Simulation summary

AlVRe<sub>2</sub> [F-43m, #216] | WC (remark: doubtful: it includes the strain energy of another functional's geometry) | mixing energy relative to AlRe<sub>3</sub> and AlV<sub>3</sub> in the Fm-3m structure -95.99 meV atom⁻¹